compound	case	theory	density of states N(E) averaged over approximately E$_F$ ± 0.4 eV [states/eV per atom]	spin polarization near the Fermi level [%]	maximum local spin moment [μB]
L12 FePd$_3$	Bi atom occupying a Pd lattice site, 1 in 24	DFT-PBEsol	1.027	-58.52	3.336